Hf3Se4Te2 (C2/m)
functional: rVV10
volume: 28.0 Å³ per atom

Mo3Se4TeS (Cm, #8)
functional: rVV10
volume: 22.3 Å³ per atom